amorphous In-Ga-Zn oxide (In:Ga:Zn = 2:3:1), Ga atom (bonded to 4 O at 1.82 to 1.88 Å) (the lower in coupling of 2 such), defect-free, quenched sample 8 by LAK on r²SCAN geometries (remark: such values missed their lab check; a learned potential made the glass) -> ⁷¹Ga quadrupole coupling C_Q (eQV_zz/h) -15.5 MHz
amorphous In-Ga-Zn oxide (In:Ga:Zn = 1:4:1), Ga atom (bonded to 5 O; 3.12 Å from the defect) at interstitial H (charge -1; as a hydroxyl; nearest metals Zn at 2.4 Å, Ga at 2.5 Å, Zn at 2.6 Å, Ga at 2.6 Å and In at 3.1 Å) by r²SCAN (remark: such values missed their lab check; a learned potential made the glass; metals trap two of the electrons, and in HSE06 such forms are almost never as stable as charge +1; includes a lasting rearrangement of the glass) -> ⁷¹Ga quadrupole coupling C_Q (eQV_zz/h) -13.0 MHz, EFG tensor asymmetry 0.87
gallium zinc oxide (amorphous, 2 Ga per 1 Zn), Ga atom (bonded to 4 O at 1.80 to 1.90 Å) (the higher in coupling of 2 such), melt-quench model no. 5, without defects by LAK on r²SCAN geometries (remark: such values missed their lab check; a learned potential made the glass; the sign means little, as η is near 1) -> ⁷¹Ga quadrupole coupling C_Q (eQV_zz/h) 22.5 MHz
indium gallium oxide (amorphous, 1 In per 5 Ga), Ga atom (bonded to 5 O at 1.87 to 2.04 Å), melt-quench model no. 8, without defects by r²SCAN with semicore states (remark: such values missed their lab check; a learned potential made the glass) -> ⁷¹Ga quadrupole coupling C_Q (eQV_zz/h) 9.9 MHz
amorphous 1:3:2 indium-gallium-zinc oxide, Ga atom (bonded to 5 O at 1.84 to 2.08 Å), melt-quench model no. 6, without defects by LAK on r²SCAN geometries (remark: such values missed their lab check; a learned potential made the glass) -> ⁷¹Ga quadrupole coupling C_Q (eQV_zz/h) -20.0 MHz
gallium zinc oxide (amorphous, 5 Ga per 1 Zn), Ga atom (neighbours O at 1.87, 1.93, 1.96 and 2.05 Å; H at 1.63 Å; nearest metal Ga at 2.88 Å; 1.63 Å from the defect) at an O vacancy with one H 2.1 Å away (charge -1; as H on metal; the missing O was bonded to 3 Ga; the metals nearest to the vacant site are Ga at 1.5 Å, Ga at 1.7 Å, Ga at 2.5 Å, Ga at 3.5 Å and Zn at 3.5 Å) by LAK on r²SCAN geometries (remark: such values missed their lab check; a learned potential made the glass; metals trap two of the electrons) -> ⁷¹Ga quadrupole coupling C_Q (eQV_zz/h) 11.6 MHz, EFG tensor asymmetry 0.83
amorphous 4:1:1 indium-gallium-zinc oxide, Ga atom (bonded to 5 O; 2.79 Å from the defect) at interstitial H (charge -1; as H on metal; nearest metals Zn at 1.6 Å, In at 1.9 Å, Ga at 2.8 Å, In at 2.9 Å and Ga at 3.0 Å) by HSE06 on r²SCAN geometries (remark: such values missed their lab check; a learned potential made the glass; usually not the lowest form at this charge; includes a lasting rearrangement of the glass) -> ⁷¹Ga quadrupole coupling C_Q (eQV_zz/h) -16.5 MHz
amorphous Ga-Zn oxide (Ga:Zn = 1:2), Ga atom (bonded to 4 O at 1.80 to 1.85 Å), defect-free, quenched sample 7 by LAK on r²SCAN geometries (remark: such values missed their lab check; a learned potential made the glass) -> ⁷¹Ga quadrupole coupling C_Q (eQV_zz/h) 17.3 MHz